Sc-terminated ScSi(010) with one Si atom 2.1 Å below the surface replaced by C, axes c < a < b | r2SCAN+rVV10 on rescaled rev-vdW-DF2 geometries (remark: the same calculation in rev-vdW-DF2 missed its lab check on pure metals; reference state: run without spin, though it may be magnetic) | segregation energy (from the like site 5.4 Å deep, negative if this site is favored) 0.00 eV
dissociation of adsorbed CH$_3$CO into CH$_2$CO* and H* on Si-terminated CoSi$_2$(111) | harmonic transition-state theory on RPBE//rev-vdW-DF2 | log10 of the forward rate constant in s⁻¹ (200 °C) -0.6 | log10 of the forward rate constant in s⁻¹ (300 °C) 1.7 | log10 of the forward rate constant in s⁻¹ (400 °C) 3.4 | log10 of the backward rate constant in s⁻¹ (300 °C, per site at unit coverages) 3.6
c-Si, Al at an interstitial site, charge +1, no free-carrier scattering, 1e20 defects/cm³ | r2SCAN + T-matrix and Boltzmann transport (remark: this method missed its lab check on dopants that give free carriers) | lattice thermal conductivity at 300 K (with only the defect's force-constant change, as if it had no mass) 124 W/(m K)
isolated V⁰–Tl⁰ atom pair, lowest electronic state found, relative to the separate atoms | scalar-relativistic CCSD(T) (remark: not checked against measurements; lacks spin-orbit coupling, which matters here) | interaction energy (1 Å apart) 182.2 eV | interaction energy (1.1 Å apart) 120.6 eV | interaction energy (1.2 Å apart) 81.11 eV | interaction energy (1.3 Å apart) 54.92 eV | interaction energy (1.4 Å apart) 37.16 eV | interaction energy (1.5 Å apart) 25.10 eV
reaction W(N(CH3)2)2* + O* → W(CH3NCH2)(N(CH3)2)* + OH* on W(110) | RPBE//rev-vdW-DF2 (remark: this method puts whole depositions too far uphill) | reaction energy (each species adsorbed separately) 0.75 eV
bare TiN(100), tricarbonyl(2,3-dimethylbutadiene)ruthenium adsorbed on a full inhibitor layer of acetic acid (bound by AcOH → C2H3O2* + ½ H2; 5.6 per nm²), less one molecule per cell,, 1.78 nm² cell | r2SCAN+rVV10 | shortest distance from the molecule's O to the surface's Ti 2.27 Å | height of the precursor's Ru above the undisturbed layer's top heavy atom 1.0 Å | net Bader charge of the adsorbed molecule -0.04 e
Sm-type Li, (0001) top surface, current in that plane and perpendicular to [11-20], single crystal with fully diffuse surfaces | r2SCAN + a Boltzmann size-effect model (remark: not checked against measurements) | square-wire resistivity at 295 K (5 nm wide) 32.1 μΩ cm | square-wire resistivity at 295 K (10 nm wide) 20.3 μΩ cm | square-wire resistivity at 295 K (20 nm wide) 14.5 μΩ cm
gaseous Cr(CO)5(PF3) | PBE0-D3(BJ) | dipole moment 0.09 D | HOMO energy -7.51 eV | calculated HOMO-LUMO gap 6.03 eV | zero-point energy 143.2 kJ/mol | standard entropy at 298 K 540 J/(mol K) | harmonic wavenumber of the strongest infrared band 2096 cm-1
free-standing TiO$_2$(100) thin film (rutile, P42/mnm, 6 cation layers), bare | PBEsol on r2SCAN+rVV10 geometries (remark: not checked against measurements; these methods wrongly put other TiO2 phases below rutile) | energy relative to the bulk rutile (P42/mnm) phase 228.8 meV per cation
bond scission of adsorbed MoO(OH)Cl$_2$ that gives MoOCl$_2$* and OH* on Si-terminated MoSi$_2$(112) with the tetragonal crystal structure | r2SCAN+rVV10//rev-vdW-DF2 (remark: this method puts whole depositions too far uphill) | reaction energy (each species adsorbed separately) -0.67 eV
hydroxylated tetragonal SrTiO3(001), SrO-ended, with 3.3 OH that bridge two Sr and 3.3 lattice OH per nm², band of the O-H stretch of OH bonded to two Sr (4 modes per cell), 1.2 nm² cell | r2SCAN+rVV10 (remark: not checked against measurements; the real surface's full reconstruction is left out) | infrared intensity (per cell, field normal to the surface) 21 km/mol
polar orthorhombic (Pca21) HfO$_2$, (001) film at -2% biaxial strain, lowest unconstrained path found for polarization reversal in 32 formula units | HSE06 on r2SCAN+rVV10 geometries | calculated band gap (at the transition state) 6.16 eV
hydroxylated monoclinic-phase ZrO$_2$ ($\bar{1}$11), bridging OH site density 4.5 per nm², reaction O-H* + SiCl4 → O-SiCl3* + HCl (first ligand exchange), 1.33 nm² cell | r2SCAN+rVV10 (remark: the saddle covers only part of the step) | H-Cl distance at the transition state (a bond that the reaction forms) 2.47 Å | Si-O distance at the transition state (a bond that the reaction forms) 1.68 Å | O-H distance at the transition state (a bond that the reaction breaks) 0.97 Å | Si-Cl distance at the transition state (a bond that the reaction breaks) 2.49 Å | lower bound on the transition state's imaginary frequency 36 cm-1
amorphous phase of In-Ga-Zn-O with 2:1:1 cation stoichiometry, O atom (bonded to 1 In, 1 Ga and 1 Zn; 3.40 Å from the defect) at an O vacancy holding one H (charge -1; as H on metal; the missing O was bonded to 1 In, 1 Ga and 1 Zn; nearest metals In at 2.2 Å, In at 2.6 Å, Ga at 3.3 Å, Zn at 3.6 Å and Ga at 3.8 Å) | r2SCAN (remark: such values missed their lab check; a learned potential made the glass; it may ionize in a larger cell; metals trap two of the electrons, and in HSE06 such forms are almost never as stable as charge +1; includes a lasting rearrangement of the glass) | quadrupole coupling C_Q of ¹⁷O 3.92 MHz | field-gradient asymmetry η 0.44
orthorhombic PtYGe in No. 62, r2SCAN structure, axes b < a < c | PBEsol + Boltzmann transport with a constant mean free path (remark: not checked against measurements) | transverse orbital magnetoresistance Δρ/ρ (averaged over three axes, with field times mean free path at 100 T nm) 2.3 % | transverse orbital magnetoresistance Δρ/ρ (averaged over three axes, with field times mean free path at 1000 T nm) 50 % | longitudinal orbital magnetoresistance Δρ/ρ (averaged over three axes, with field times mean free path at 100 T nm) 1.3 % | longitudinal orbital magnetoresistance Δρ/ρ (averaged over three axes, with field times mean free path at 1000 T nm) 22 %
interstitial oxygen in amorphous indium gallium zinc oxide (In:Ga:Zn = 1:1:4), at a site where it rests at charge 0 as a peroxide ion, with O bonded to Ga at 1.87 Å, Zn at 2.01 Å, and O bonded to In at 2.10 Å, Ga at 2.16 Å, Fermi level at the conduction band minimum, against ½O2 | HISS (remark: a learned potential made the glass; not checked against measurements, and a related check on crystals missed; one site in one model; includes a lasting rearrangement of the glass) | formation energy (charge 0) 1.29 eV | formation energy (charge -2) -2.73 eV
zinc-blende AlP in No. 216, O atom occupying a P lattice site | HSE06 (remark: this method missed its lab check on levels) | emission width at 300 K (hole capture at charge 0) 0.40 eV
rutile TiO$_2$, (101) film strained 25% of the way to the lattice of RhO2, space group P21/c, the ideal rutile cell's axes, single domain at 0 K and fixed strain | r2SCAN+rVV10 with PBEsol's Born charges and ε∞ (remark: this method missed its lab check; functionals disagree over twofold along one direction; undoped rutile TiO2 comes out much too soft) | lowest principal static permittivity 228 | middle principal static permittivity 250 | highest principal static permittivity 382
Si$_2$* -> 2 Si* on Al-terminated RuAl(100) | harmonic transition-state theory on r2SCAN+rVV10//rev-vdW-DF2 (remark: the same calculation in rev-vdW-DF2 missed its lab check on barriers) | log10 of the forward rate constant in s⁻¹ (200 °C) 1.2 | log10 of the forward rate constant in s⁻¹ (300 °C) 3.1 | log10 of the forward rate constant in s⁻¹ (400 °C) 4.5 | log10 of the backward rate constant in s⁻¹ (300 °C, per site at unit coverages) 5.9
HfCl$_4$* on Hf/N-terminated HfN(100) | r2SCAN+rVV10//rev-vdW-DF2 (remark: the same calculation in rev-vdW-DF2 missed its lab check; the program warned about an electronic state) | adsorption energy (negative if bound) -4.99 eV | formation energy (against Hf(s), HCl(g) and H2(g)) -10.84 eV
the gas-phase reaction MoO2F2 + H2 → MoO2HF + HF | r2SCAN-D4//PBE0-D3(BJ) (remark: not checked against measurements) | reaction enthalpy at 298 K 136.3 kJ/mol
Si$_3$Ge (P-4m2) with a substitutional Al concentration of 3.8×10²⁰/cm³ (1.04% of Si lattice sites), ordered alloy, periodic array of neutral dopants, site beside 2 Si and 2 Ge, at the undoped r2SCAN lattice, site symmetry mm2, no spin-orbit coupling | r2SCAN (remark: not checked against measurements; another form is close in energy, and other methods may prefer it) | Fermi level below the valence band edge 0.179 eV | Fermi level below the conduction band edge 0.687 eV
elementary step CH$_3$CH$_2$CH* → CH$_3$CH$_2$C* + H* on the Si-terminated (011) surface of IrSi (axes b < a < c) | harmonic transition-state theory on optB88-vdW//rev-vdW-DF2 (remark: the same calculation in rev-vdW-DF2 missed its lab check on barriers) | log10 of the forward rate constant in s⁻¹ (200 °C) 1.7 | log10 of the forward rate constant in s⁻¹ (300 °C) 3.8 | log10 of the forward rate constant in s⁻¹ (400 °C) 5.2 | log10 of the backward rate constant in s⁻¹ (300 °C, per site at unit coverages) 6.9
substitutional N at the O site in a-InGaZnO with In:Ga:Zn = 2:1:3, at an O site originally bonded to Zn at 1.98 Å, Zn at 2.08 Å, In at 2.17 Å, In at 2.22 Å | DD-PBE0 (remark: a learned potential made the glass; not checked against measurements, and a related check on crystals missed; one site in one model) | transition level below conduction band (+1/-1) 1.16 eV | transition level above valence band (+1/-1) 1.87 eV